rhombohedral Co1 Mo3 Ta3 W2 (R3) by PBEsol (remark: doubtful: it includes the strain energy of another functional's geometry) => energy of mixing from TaWMo and TaCoMo in the P3m1 structure 25.17 meV/atom